First-principles data

compound	case	theory	remark	result
wurtzite GaN doped with 20.8% B on the cation sites	cell relaxed to zero stress, single Ga38B10N48 SQS, all units switched together via the layered hexagonal phase	r2SCAN	not checked against measurements	transition-state energy for polarization switching, relative to the initial polar state 391.5 meV per formula unit; relative energy of the reversed state (initial state = 0, dopants not redistributed) 8.7 meV per formula unit
Pca2₁ HfO2 with 6.25% Ti on the cation sites	(111) film, -3% biaxial strain, Hf30Ti2O64 SQS cell, homogeneous polarization switching via the tetragonal phase	HSE06 on r2SCAN+rVV10 geometries	not checked against measurements	transition-state energy for polarization switching, relative to the initial polar state 22.5 meV per formula unit
O-deficient orthorhombic Pca2_1 HfO2 with uncompensated vacancies on 1.56% of the O sites	(001) film at -2% biaxial strain, Hf32O63 cell, uniform polarization reversal with oxygen crossing the cation planes, through Pbcm	r2SCAN+rVV10	not checked against measurements	transition-state energy for polarization switching, relative to the initial polar state 138.5 meV per formula unit; relative energy of the reversed state (initial state = 0, dopants not redistributed) 0.0 meV per formula unit; switched charge density along c divided by two (Ps) 66.6 μC/cm²
wurtzite AlN doped with 25% Sc on the cation sites	(0001) thin film, in-plane biaxial strain +3%, one Al36Sc12N48 quasirandom supercell, homogeneous ferroelectric switching along the path through the planar h-BN-like configuration	LDA	not checked against measurements	transition-state energy for polarization switching, relative to the initial polar state 60.3 meV per formula unit; relative energy of the reversed state (initial state = 0, dopants not redistributed) 2.9 meV per formula unit
polar orthorhombic (Pca21) ZrO2 with Sm on 6.25% of the cation sites and compensating vacancies on 1.56% of the O sites	at zero stress, one Zr30Sm2O63 SQS realization, spatially uniform switching, roles of polar and spacer layers exchanged	HSE06 on r2SCAN+rVV10 geometries	not checked against measurements	transition-state energy for polarization switching, relative to the initial polar state 32.9 meV per formula unit
wurtzite GaN doped with 4.17% Y on the cation sites	cell relaxed to zero stress, single Ga46Y2N48 SQS, all units switched together via the layered hexagonal phase	r2SCAN	not checked against measurements	transition-state energy for polarization switching, relative to the initial polar state 460.6 meV per formula unit; relative energy of the reversed state (initial state = 0, dopants not redistributed) 0.0 meV per formula unit
polar orthorhombic (Pca21) ZrO2 with Ca on 3.12% of the cation sites and compensating vacancies on 1.56% of the O sites	(001)-oriented film at -3% epitaxial strain, biaxial, one Zr31CaO63 special quasirandom structure, uniform switching in which polar layers become spacers and vice versa	HSE06 on r2SCAN+rVV10 geometries	not checked against measurements	transition-state energy for polarization switching, relative to the initial polar state 45.0 meV per formula unit
wurtzite Ga0.75Sc0.25N doped with 8.33% B on the cation sites	fully relaxed, one Ga32Sc12B4N48 SQS, lowest unconstrained polarization switching pathway found for 48 f.u.	r2SCAN+rVV10	not checked against measurements	transition-state energy for polarization switching, relative to the initial polar state 77.3 meV per formula unit
polar Pca2₁ phase of ZrO2 with 6.25 cat.% Sc and 6.25 cat.% Ta	stress-free, one Zr28Sc2Ta2O64 SQS, homogeneous ferroelectric reversal, oxygen shifting across the cation planes via the Pbcm phase	r2SCAN	not checked against measurements	transition-state energy for polarization switching, relative to the initial polar state 138.5 meV per formula unit; relative energy of the reversed state (initial state = 0, dopants not redistributed) 0.4 meV per formula unit; switched charge density along c divided by two (Ps) 68.5 μC/cm²
Pca2₁ ZrO2 with 9.38% Ti on the cation sites	stress-free, single Zr29Ti3O64 special quasirandom structure, collective polarization reversal through the nonpolar tetragonal intermediate	LDA	not checked against measurements	transition-state energy for polarization switching, relative to the initial polar state 34.4 meV per formula unit; relative energy of the reversed state (initial state = 0, dopants not redistributed) 2.8 meV per formula unit; switched charge density along c divided by two (Ps) 56.2 μC/cm²
wurtzite AlN doped with 33.3% In on the cation sites	(0001)-oriented film at -1% biaxial strain, single Al32In16N48 special quasirandom structure, lowest unconstrained polarization-switching path found for 48 formula units	HSE06 on r2SCAN+rVV10 geometries	not checked against measurements	transition-state energy for polarization switching, relative to the initial polar state 89.8 meV per formula unit
wurtzite AlN:Zr with 18.8% cation-site substitution and 6.25% of cation sites vacant for charge compensation	cell relaxed to zero stress, single Al36Zr9N48 SQS, all units switched together via the layered hexagonal phase	PBEsol	not checked against measurements	transition-state energy for polarization switching, relative to the initial polar state 77.9 meV per formula unit; relative energy of the reversed state (initial state = 0, dopants not redistributed) 6.4 meV per formula unit; switched charge density along c divided by two (Ps) 107.0 μC/cm²
wurtzite AlN doped with 8.33% Yb on the cation sites	cell relaxed to zero stress, single Al44Yb4N48 SQS, all units switched together via the layered hexagonal phase	r2SCAN	not checked against measurements	transition-state energy for polarization switching, relative to the initial polar state 217.5 meV per formula unit; relative energy of the reversed state (initial state = 0, dopants not redistributed) 0.4 meV per formula unit; switched charge density along c divided by two (Ps) 127.5 μC/cm²
wurtzite GaN doped with 50% Sc on the cation sites	(0001) thin film, in-plane biaxial strain -3%, one Ga24Sc24N48 quasirandom supercell, homogeneous ferroelectric switching along the path through the planar h-BN-like configuration	r2SCAN	not checked against measurements	transition-state energy for polarization switching, relative to the initial polar state 380.4 meV per formula unit; relative energy of the reversed state (initial state = 0, dopants not redistributed) 0.8 meV per formula unit
polar orthorhombic (Pca21) Hf0.5Zr0.5O2 with Sc on 6.25% of the cation sites and compensating vacancies on 1.56% of the O sites	(001) film, 0% biaxial strain, Hf15Zr15Sc2O63 SQS cell, homogeneous polarization switching via the tetragonal phase	LDA	not checked against measurements	transition-state energy for polarization switching, relative to the initial polar state 44.4 meV per formula unit; relative energy of the reversed state (initial state = 0, dopants not redistributed) 5.7 meV per formula unit; switched charge density along c divided by two (Ps) 52.6 μC/cm²
wurtzite AlN with Mg on 8.33% of the cation sites and Si on 8.33% of the cation sites	stress-free, one quasi-random Al40Mg4Si4N48 cell, uniform polarization reversal through the layered hexagonal structure	LDA	not checked against measurements	transition-state energy for polarization switching, relative to the initial polar state 185.3 meV per formula unit; relative energy of the reversed state (initial state = 0, dopants not redistributed) 2.0 meV per formula unit; switched charge density along c divided by two (Ps) 136.2 μC/cm²